DFT results

Calculations on monolayer CuInP₂S₆ in the CuInP₂S₆-type structure (under +1% biaxial strain, relaxed from a polar initial structure, polarization up) with r2SCAN (remark: not checked against measurements) yield an a of 6.175 angstrom, a separation of the two outermost atomic planes of 3.35 angstrom, a 2D sheet polarization normal to the plane (positive toward the top) of 4.500 pC/m, an electrostatic potential offset of the upper vacuum from the lower vacuum of 0.508 V and a mean in-plane 2D stress (positive if tensile) of 0.89 N/m.

Calculations on the parallel PtSe₂ (top)/GaSe (bottom) heterobilayer switched from AbbA BcA to AbbA CaB stacking by interlayer sliding (bottom-up stacking notation, uppercase anions, strained into a commensurate 1×1 cell) with r2SCAN+rVV10 (remark: not checked against measurements) yield an a of 3.719 angstrom, a biaxial strain in the GaSe layer of -0.85 %, a biaxial strain in the PtSe₂ layer of 0.86 %, a change in the electrostatic potential step (top vacuum minus bottom vacuum) of 104.2 mV, an out-of-plane 2D switchable polarisation (magnitude of ΔPz/2) of 0.461 pC/m and an interlayer binding energy (in AbbA CaB stacking) of 16.79 meV/Å².

Calculations on bilayer α-In₂Se₃ (tetrahedral sides facing each other) sliding from AcBbA BcCaB to AcBbA CaAbC stacking (under a normal load of 1 GPa, stacking sequence read from the bottom, uppercase = anion) with optB86b-vdW (remark: not checked against measurements; a layer's own planes slip at some shifts, so it may keep its form only by symmetry) yield a lattice parameter fixed to that of the isolated monolayer of 4.047 angstrom, a change in the electrostatic potential step (top vacuum minus bottom vacuum) of 28.8 mV and an out-of-plane 2D switchable polarisation (magnitude of ΔPz/2) of 0.127 pC/m.

Calculations on a van der Waals stack of 4 MoS₂ monolayers arranged as AbA/BcB/AbA/BcB (stacking written from the bottom layer up, anion sites capitalized) with optB86b-vdW (remark: not checked against measurements) yield a lattice parameter fixed to that of the isolated monolayer of 3.161 angstrom, an areal binding energy per interlayer interface of 25.22 meV/Å^2, an electrostatic potential jump from the vacuum below to the vacuum above of -59.2 mV and a 2D sheet polarization normal to the plane (positive toward the top) of -0.524 pC/m.